Q: What does r2SCAN+U give for ScU3O10 (space group P-1)?
A: The energy above the ground-state hull is 0.0 meV/atom and the D_calc is 7.29 g/cm³.

Q: What does r2SCAN give for Li3Tl (space group Fm-3m)?
A: The total DOS at the Fermi energy calculated with SOC is 0.37 per eV per atom.

Q: What does r2SCAN give for SrRhSn (space group C2/m)?
A: The calculated VBM–CBM gap is 0.00 eV.

Q: What does r2SCAN give for V₂WPt₈ (space group C2/m)?
A: The plasma frequency ωp is 2.34 eV, the Fermi-surface rms average of vF is 2.16 ×10⁵ m/s, the product of electrical resistivity ρ and carrier mean free path λ is 21.9 ×10⁻¹⁶ Ω m², the plasma frequency along the direction where it is lowest is 1.66 eV, the plasma frequency along the direction where it is highest is 2.92 eV and the ρ × λ (best axis) is 14.3 ×10⁻¹⁶ Ω m².